Calculated properties

Task: estimate the DFT-PBEsol result for trigonal C2SiTi (P3m1, no. 156) (remark: doubtful).
Answer: hole effective mass mh* harmonically averaged over directions 1.966 m_e

Task: estimate the PBE+D3(BJ) result for cubic InSi (Fm-3m, no. 225) (remark: doubtful: it includes the strain energy of another functional's geometry).
Answer: energy relative to the I-4m2 phase 15.73 meV atom⁻¹